Computed values

Mn₂Fe₅Co intermetallic [#160], (112̄0) face, 4.8 Å film by r2SCAN (remark: doubtful) -> surface energy γ 0.38 J m⁻²
Pt2Al [Pnma], (100) surface, 8.1 Å film by r2SCAN -> average DOS within approximately ±0.2 eV of the Fermi level 0.413 states/eV per atom
Ti3Nb3GeSi2 [P-62m], (10-10) surface, 11.8 Å film by r2SCAN+D3(BJ) -> average DOS within approximately ±0.2 eV of the Fermi level 0.806 states/eV per atom
ordered Cd₀.₄Zn₀.₆S₀.₈Se₀.₂ [#44], (100) face, 5.9 Å film by r2SCAN+rVV10 -> computed band-gap energy 2.16 eV
Cs₂CaZn₂Se₃S [#8] by PBEsol -> ⟨ε∞⟩ 5.206, long-wavelength refractive index n∞ averaged over polarisation directions 2.282
ordered In₀.₂₅Ga₀.₂₅Al₀.₅Sb [#111], tin dopant on an indium site, 1 in 6 by r2SCAN (remark: doubtful) -> ΔE_sub 0.38 eV
Y8GaTe4S3 [R-3m] by vdW-DF -> average DOS within approximately ±0.4 eV of the Fermi level 0.395 states/eV per atom
Sr₂PdGa₃ intermetallic [#187] by r2SCAN -> average DOS within approximately ±0.2 eV of the Fermi level 0.615 states/eV per atom
Sr₂CdO₃ (strontium cadmium oxide) [#164], (101̄0) face, 12.3 Å film by r2SCAN+D4 -> electron affinity 2.13 eV
HfIr₄Al₃ intermetallic [#123], neutral iridium-site vacancy, 32-atom cell, from the pure elements by r2SCAN+SOC (remark: doubtful: it includes the strain energy of another functional's geometry) -> E_form 1.95 eV
LiVF₄ (lithium vanadium fluoride) [#65] by PBEsol+DMFT -> max. long-lived d moment (PM state) 1.966 μB, largest instantaneous d-electron local moment 2.085 μB
AgCuGeSe₃ [#9] by r2SCAN -> cell parameter a 7.029 angstrom, lattice constant b 12.17 angstrom, unit cell dimension c 7.082 angstrom, ρ 5.663 g cm⁻³, mean NN distance 2.416 angstrom, cell angle beta (conventional cell) 111.4 °
Ti₂W₂C₃ (titanium tungsten carbide) [#160], neutral carbon-site vacancy (next to 6 Ti), 28-atom cell by r2SCAN+D3(BJ)-ATM+SOC (remark: doubtful: the average over energy may be far from the value at the Fermi level itself, and can even change the other way) -> average DOS within approximately ±0.4 eV of the Fermi level 0.449 states/eV per atom
Sr2Co2O5 [Cm], Rh substituting for Co (site 1 of 2), 1 in 8 by r2SCAN -> average DOS within approximately ±0.4 eV of the Fermi level 0.206 states/eV per atom, spin polarization around the Fermi energy -57.73 %, total spin magnetic moment of the cell 26 μB, largest atomic spin magnetic moment 2.818 μB
AuCu₇Sn₈ intermetallic [#164], neutral tin-site vacancy (site 3 of 4), 48-atom cell by HSE06 -> average DOS within approximately ±0.4 eV of the Fermi level 0.290 states/eV per atom
vanadyl phosphate, neutral vanadium-site vacancy in a sheet, 28-atom cell, from the pure elements by PBEsol -> E_form 12.33 eV
ScHfP₂ (scandium hafnium phosphide) [#166], (101̄0) face, 4.2 Å film by PET-MAD-S 1.6 (machine-learned potential) -> surface energy γ 1.47 J m⁻²
ordered In₂Se₀.₇₅S₀.₂₅ [#8] by HSE06 -> computed band-gap energy 0.00 eV
Ba₂LaFeO₆ (barium lanthanum iron oxide) [#225] by vdW-DF-cx (remark: not the ground state) -> largest atomic spin magnetic moment 2.340 μB
HfCo2B2 [I4/mmm] by SevenNet-0 (machine-learned potential) (remark: without LO-TO splitting) -> highest-frequency Γ mode without LO–TO splitting 627 cm-1
PrIr₂Ge₂ (praseodymium iridium germanide) [#129], (100) face, 4.2 Å film by PBEsol+SOC -> largest atomic spin magnetic moment 1.761 μB, largest single-atom μ_orb (magnitude) 1.390 μB
HfCu₄Zn₄ intermetallic [#139], (100) face, 4.2 Å film by PET-OMat-S (machine-learned potential) -> surface energy γ 1.32 J m⁻²
MgIn₂Ga₉ intermetallic [#123], lead dopant on an indium site, 1 in 8 by r2SCAN (remark: doubtful: it relaxed to a cell whose proportions differ from the given one's by over 8%) -> average DOS within approximately ±0.4 eV of the Fermi level 0.394 states/eV per atom
Ti₄CrN₅ (titanium chromium nitride) [#139], (110) face, 8.4 Å film by HISS (remark: not the ground state; doubtful: it includes the strain energy of another functional's geometry) -> surface energy γ 1.26 J m⁻²